3C-SiC:Ga (F-43m, 0.926% of C sites, [Ga] = 4.5×10²⁰ cm⁻³) (periodic neutral impurities, r2SCAN lattice of the undoped host, spin-orbit coupling neglected) was studied in LAK on r²SCAN geometries (remark: not checked against measurements), where its change in energy with doping of the lowest level split from the top of the valence band, for majority spin equals -0.076 eV, its spectral weight (SW) of the lowest-energy majority-spin level arising from VBM splitting equals 86 %, its doping-induced energy shift of the second-lowest VBM sublevel, majority spin equals 0.841 eV and its spectral weight of the second-lowest-energy component of the split valence band maximum in the majority-spin channel equals 11 %.
3C-SiC (F-43m) with Al on 3.7% of the Si sites (1.8×10²¹ cm⁻³) (periodic array of neutral dopants, at the undoped r2SCAN lattice, no spin-orbit coupling) was studied in r²SCAN (remark: not checked against measurements), where its shift of the lowest VBM sublevel (doped − undoped) equals -0.438 eV, its spectral weight carried by the lowest component of the split valence band maximum equals 12 %, its shift of the second-lowest VBM sublevel (doped − undoped) equals 0.130 eV and its second-lowest-sublevel spectral weight of the split valence band edge E_v equals 87 %.
Sc-substituted InGaZnO4 (R3m, 25% of the Zn sublattice, 3.1×10²¹ cm⁻³) (crystalline, separate Ga and Zn layers, periodic dopants (q = 0), undoped r2SCAN cell, w/o SOC) was studied in HSE06 on r²SCAN geometries (remark: not checked against measurements; the valence band edge is ill-defined), where its shift of the lowest VBM sublevel (doped − undoped) equals -0.898 eV, its spectral weight carried by the lowest component of the split valence band maximum equals 26 %, its shift of the second-lowest VBM sublevel (doped − undoped) equals -0.715 eV, its second-lowest-sublevel spectral weight of the split valence band edge E_v equals 13 %, its shift on doping of the third-lowest level into which the valence band edge splits equals -0.347 eV and its spectral weight of the third-lowest level into which the valence band edge splits equals 29 %.
Within HSE06 on r²SCAN geometries, Sb-doped 3C-SiC (F-43m) with 3.7% of the C sites substituted (1.8×10²¹ cm⁻³) (periodic neutral impurities, r2SCAN lattice of the undoped host, spin-orbit coupling neglected) (remark: not checked against measurements; the valence band edge is ill-defined) is found to have a shift of the lowest VBM sublevel (doped − undoped) of -0.345 eV, a spectral weight carried by the lowest component of the split valence band maximum of 60 %, a shift of the second-lowest VBM sublevel (doped − undoped) of 0.770 eV and a second-lowest-sublevel spectral weight of the split valence band edge E_v of 35 %.
Within r²SCAN, hexagonal ZnO (P63mc) with Sb substituting for 2.78% of the Zn atoms (1.2×10²¹ cm⁻³) (periodic doping, neutral charge state, lattice vectors held at pristine r2SCAN values, 3m symmetry at the dopant, SOC off) (remark: not checked against measurements; another form is close in energy, and other methods may prefer it) is found to have a shift of the lowest VBM sublevel (doped − undoped) of -0.466 eV, a spectral weight carried by the lowest component of the split valence band maximum of 7 %, a shift of the second-lowest VBM sublevel (doped − undoped) of 0.041 eV and a second-lowest-sublevel spectral weight of the split valence band edge E_v of 80 %.
Within TASK on r²SCAN geometries, 4H-SiC (P63mc) with Sn on 1.56% of the C sites (7.6×10²⁰ cm⁻³) (periodic array of neutral dopants, site beside 4 Si (hexagonal), at the undoped r2SCAN lattice, site symmetry 3m, no spin-orbit coupling) (remark: not checked against measurements; another form is close in energy, and other methods may prefer it) is found to have a shift of the lowest VBM sublevel (doped − undoped) of -0.144 eV, a spectral weight carried by the lowest component of the split valence band maximum of 80 %, a shift of the second-lowest VBM sublevel (doped − undoped) of 1.049 eV and a second-lowest-sublevel spectral weight of the split valence band edge E_v of 16 %.
4H-SiC (P63mc) with Bi on 6.25% of the C sites (3.0×10²¹ cm⁻³) (periodic array of neutral dopants, site beside 4 Si (hexagonal), at the undoped r2SCAN lattice, site symmetry 3m, no spin-orbit coupling) was studied in TASK on r²SCAN geometries (remark: not checked against measurements; another form is close in energy, and other methods may prefer it; the valence band edge is ill-defined), where its change in energy with doping of the lowest level split from the top of the valence band, for majority spin equals -0.397 eV, its spectral weight (SW) of the lowest-energy majority-spin level arising from VBM splitting equals 67 %, its doping-induced energy shift of the second-lowest VBM sublevel, majority spin equals 2.337 eV and its spectral weight of the second-lowest-energy component of the split valence band maximum in the majority-spin channel equals 20 %.
heavily N-doped Si3Ge (P-4m2) with 6.25% substitution on the Ge sublattice (7.5×10²⁰ cm⁻³) (ordered alloy, periodic array of neutral dopants, at the undoped r2SCAN lattice, site symmetry m, no spin-orbit coupling) was studied in r²SCAN (remark: not checked against measurements; another form is close in energy, and other methods may prefer it), where its energy shift on doping of the lowest component of the split valence band maximum in the minority-spin channel equals -0.095 eV, its minority-spin spectral weight of the lowest VBM sublevel equals 44 %, its doping-induced shift of the second-lowest level of the split valence band edge (minority spin) equals -0.025 eV and its spectral weight of the second-lowest minority-spin level derived from the valence-band edge equals 34 %.
Within r²SCAN on r²SCAN+rVV10 geometries, 2H-WSe2 (P63/mmc) with 6.25% of the Se atoms replaced by As (2.0×10²¹ cm⁻³) (non-SOC calculation, bulk layered phase, ordered array of charge-neutral dopants, undoped lattice constants from r2SCAN+rVV10) (remark: not checked against measurements) is found to have a shift of the lowest VBM sublevel (doped − undoped) of -0.693 eV, a spectral weight carried by the lowest component of the split valence band maximum of 10 %, a shift of the second-lowest VBM sublevel (doped − undoped) of 0.216 eV and a second-lowest-sublevel spectral weight of the split valence band edge E_v of 88 %.
In-doped 3C-SiC (F-43m) with 3.12% of the Si sites substituted (1.5×10²¹ cm⁻³) (periodic neutral impurities, r2SCAN lattice of the undoped host, spin-orbit coupling neglected) was studied in TASK on r²SCAN geometries (remark: not checked against measurements; its carriers are neither clearly free nor bound; the valence band edge is ill-defined), where its energy shift on doping of the lowest component of the split valence band maximum in the minority-spin channel equals -0.420 eV, its minority-spin spectral weight of the lowest VBM sublevel equals 31 %, its doping-induced shift of the second-lowest level of the split valence band edge (minority spin) equals 0.260 eV and its spectral weight of the second-lowest minority-spin level derived from the valence-band edge equals 65 %.
Within LAK on r²SCAN geometries, Sb-doped In2O3 (Ia-3, 9.5×10²⁰ cm⁻³, 3.12% of In sites substituted) (neutral dopant in a periodic supercell, site coordinated by 6 O, undoped r2SCAN lattice parameters, site symmetry -3, without SOC) (remark: not checked against measurements; another form is close in energy, and other methods may prefer it) is found to have a shift of the lowest VBM sublevel (doped − undoped) of -0.354 eV, a spectral weight carried by the lowest component of the split valence band maximum of 9 %, a shift of the second-lowest VBM sublevel (doped − undoped) of -0.033 eV and a second-lowest-sublevel spectral weight of the split valence band edge E_v of 85 %.
Within LAK on r²SCAN geometries, Ga-doped 4H-SiC (P6₃mc, 3.0×10²¹ cm⁻³, 6.25% of Si sites substituted) (periodically repeated neutral dopants, h site coordinated by 4 C, r2SCAN lattice constants of the pristine host, site symmetry 3m, no SOC) (remark: not checked against measurements; another form is close in energy, and other methods may prefer it; its carriers are neither clearly free nor bound; the valence band edge is ill-defined) is found to have a shift of the lowest VBM sublevel (doped − undoped) of -0.331 eV, a spectral weight carried by the lowest component of the split valence band maximum of 34 %, a shift of the second-lowest VBM sublevel (doped − undoped) of 0.373 eV and a second-lowest-sublevel spectral weight of the split valence band edge E_v of 62 %.
hexagonal ZnO (P63mc) with Sb substituting for 6.25% of the Zn atoms (2.6×10²¹ cm⁻³) (periodic array of neutral dopants, at the undoped r2SCAN lattice, site symmetry 1, no spin-orbit coupling) was studied in LAK on r²SCAN geometries (remark: not checked against measurements; another form is close in energy, and other methods may prefer it), where its shift of the lowest VBM sublevel (doped − undoped) equals -0.054 eV, its spectral weight carried by the lowest component of the split valence band maximum equals 19 %, its shift of the second-lowest VBM sublevel (doped − undoped) equals 0.015 eV and its second-lowest-sublevel spectral weight of the split valence band edge E_v equals 51 %.
Within TASK on r²SCAN+rVV10 geometries, 2H-MoTe2 (P63/mmc) with 6.25% of the Te atoms replaced by P (1.6×10²¹ cm⁻³) (non-SOC calculation, bulk layered phase, ordered array of charge-neutral dopants, undoped lattice constants from r2SCAN+rVV10) (remark: not checked against measurements; its carriers are neither clearly free nor bound; the valence band edge is ill-defined) is found to have a shift of the lowest VBM sublevel (doped − undoped) of -0.339 eV, a spectral weight carried by the lowest component of the split valence band maximum of 47 %, a shift of the second-lowest VBM sublevel (doped − undoped) of 0.649 eV and a second-lowest-sublevel spectral weight of the split valence band edge E_v of 46 %.
ZnO (P63mc) with Sc on 6.25% of the Zn sites (2.6×10²¹ cm⁻³) (periodic array of neutral dopants, at the undoped r2SCAN lattice, no spin-orbit coupling) was studied in LAK on r²SCAN geometries (remark: not checked against measurements), where its shift of the lowest VBM sublevel (doped − undoped) equals -0.601 eV, its spectral weight carried by the lowest component of the split valence band maximum equals 9 %, its shift of the second-lowest VBM sublevel (doped − undoped) equals -0.015 eV and its second-lowest-sublevel spectral weight of the split valence band edge E_v equals 75 %.
Te-doped 4H-SiC (P6₃mc, 1.3×10²¹ cm⁻³, 2.78% of C sites substituted) (periodic array of neutral dopants, site beside 4 Si (hexagonal), at the undoped r2SCAN lattice, site symmetry m, no spin-orbit coupling) was studied in HSE06 on r²SCAN geometries (remark: not checked against measurements; another form is close in energy, and other methods may prefer it; the valence band edge is ill-defined), where its shift of the lowest VBM sublevel (doped − undoped) equals -0.401 eV, its spectral weight carried by the lowest component of the split valence band maximum equals 14 %, its shift of the second-lowest VBM sublevel (doped − undoped) equals -0.315 eV, its second-lowest-sublevel spectral weight of the split valence band edge E_v equals 27 %, its shift on doping of the third-lowest level into which the valence band edge splits equals 0.214 eV and its spectral weight of the third-lowest level into which the valence band edge splits equals 33 %.
Ga-substituted ZnO (P63mc, Zn-site dopant fraction 1.39%, dopant density 5.9×10²⁰ cm⁻³) (periodic neutral impurities, r2SCAN lattice of the undoped host, spin-orbit coupling neglected) was studied in TASK on r²SCAN geometries (remark: not checked against measurements), where its shift of the lowest VBM sublevel (doped − undoped) equals -0.274 eV, its spectral weight carried by the lowest component of the split valence band maximum equals 11 %, its shift of the second-lowest VBM sublevel (doped − undoped) equals 0.010 eV and its second-lowest-sublevel spectral weight of the split valence band edge E_v equals 86 %.
Ga-doped 3C-SiC (F-43m) with 3.7% of the C sites substituted (1.8×10²¹ cm⁻³) (periodic neutral impurities, r2SCAN lattice of the undoped host, spin-orbit coupling neglected) was studied in r²SCAN (remark: not checked against measurements; the valence band edge is ill-defined), where its change in energy with doping of the lowest level split from the top of the valence band, for majority spin equals -0.252 eV, its spectral weight (SW) of the lowest-energy majority-spin level arising from VBM splitting equals 74 %, its doping-induced energy shift of the second-lowest VBM sublevel, majority spin equals 1.435 eV and its spectral weight of the second-lowest-energy component of the split valence band maximum in the majority-spin channel equals 21 %.
β-Ga2O3 (C2/m) with Ce on 4.17% of the Ga sites (1.6×10²¹ cm⁻³) (periodic array of neutral dopants, site beside 6 O, at the undoped r2SCAN lattice, site symmetry m, no spin-orbit coupling) was studied in HSE06 on r²SCAN geometries (remark: not checked against measurements), where its change in energy with doping of the lowest level split from the top of the valence band, for majority spin equals -0.051 eV, its spectral weight (SW) of the lowest-energy majority-spin level arising from VBM splitting equals 10 %, its doping-induced energy shift of the second-lowest VBM sublevel, majority spin equals 0.012 eV and its spectral weight of the second-lowest-energy component of the split valence band maximum in the majority-spin channel equals 74 %.
heavily doped InP (F-43m) with 3.12% substitution of P by Ge ([Ge] = 6.1×10²⁰ cm⁻³) (periodically arranged neutral impurities, cell dimensions from r2SCAN+rVV10 for the undoped crystal, no spin-orbit interaction) was studied in HSE06 on r²SCAN geometries (remark: not checked against measurements), where its shift of the lowest VBM sublevel (doped − undoped) equals -0.494 eV, its spectral weight carried by the lowest component of the split valence band maximum equals 15 %, its shift of the second-lowest VBM sublevel (doped − undoped) equals 0.201 eV and its second-lowest-sublevel spectral weight of the split valence band edge E_v equals 84 %.
Ta-substituted InGaZnO4 (R3m, 25% of the Zn sublattice, 3.1×10²¹ cm⁻³) (Ga and Zn on separate crystal planes, periodically arranged neutral dopants, cell fixed to the undoped r2SCAN one, site point group m, spin-orbit interaction omitted) was studied in r²SCAN (remark: not checked against measurements; another form is close in energy, and other methods may prefer it; the valence band edge is ill-defined), where its change in energy with doping of the lowest level split from the top of the valence band, for majority spin equals -1.218 eV, its spectral weight (SW) of the lowest-energy majority-spin level arising from VBM splitting equals 11 %, its doping-induced energy shift of the second-lowest VBM sublevel, majority spin equals -1.130 eV, its spectral weight of the second-lowest-energy component of the split valence band maximum in the majority-spin channel equals 10 %, its shift on doping of the third-lowest level into which the valence band edge splits (majority spin) equals -0.508 eV and its spectral weight of the third-lowest level into which the valence band edge splits (majority spin) equals 26 %.
Ge-substituted ZnO (P63mc, Zn-site dopant fraction 1.39%, dopant density 5.9×10²⁰ cm⁻³) (periodic neutral impurities, r2SCAN lattice of the undoped host, spin-orbit coupling neglected) was studied in LAK on r²SCAN geometries (remark: not checked against measurements), where its shift of the lowest VBM sublevel (doped − undoped) equals -0.297 eV, its spectral weight carried by the lowest component of the split valence band maximum equals 16 %, its shift of the second-lowest VBM sublevel (doped − undoped) equals 0.043 eV and its second-lowest-sublevel spectral weight of the split valence band edge E_v equals 77 %.
nitrogen-doped diamond (Fd-3m, 0.781% of C sites substituted, 1.4×10²¹ cm⁻³) (periodic doping, neutral charge state, lattice vectors held at pristine r2SCAN values, 3m symmetry at the dopant, SOC off) was studied in r²SCAN (remark: not checked against measurements), where its energy shift on doping of the lowest component of the split valence band maximum in the minority-spin channel equals -0.046 eV, its minority-spin spectral weight of the lowest VBM sublevel equals 66 %, its doping-induced shift of the second-lowest level of the split valence band edge (minority spin) equals 0.100 eV and its spectral weight of the second-lowest minority-spin level derived from the valence-band edge equals 31 %.
Within r²SCAN, hexagonal GaN (P63mc) with Si substituting for 6.25% of the Ga atoms (2.7×10²¹ cm⁻³) (periodic neutral impurities, r2SCAN lattice of the undoped host, spin-orbit coupling neglected) (remark: not checked against measurements) is found to have a shift of the lowest VBM sublevel (doped − undoped) of -0.735 eV, a spectral weight carried by the lowest component of the split valence band maximum of 7 %, a shift of the second-lowest VBM sublevel (doped − undoped) of -0.077 eV and a second-lowest-sublevel spectral weight of the split valence band edge E_v of 83 %.